At the GGA-PBEsol level, a 4-atom Zn cluster on bare TiN(111), ending in Ti (unreacted with the surface) (remark: the same calculation in r2SCAN+rVV10 missed its lab check; a larger cell may hold a lower, longer shape; the program warned about an electronic state; the slab's magnetism may be an artefact) shows an energy of the heaped or upright form less the flat-lying form of 1.02 eV.

At the rev-vdW-DF2 level, W_6 cluster on monolayer MoS₂ (without surface reaction) (remark: the same calculation in r2SCAN+rVV10 missed its lab check; rests on an intact structure that is metastable against reacting with the surface) shows an energy of the heaped or upright form less the flat-lying form of -3.02 eV.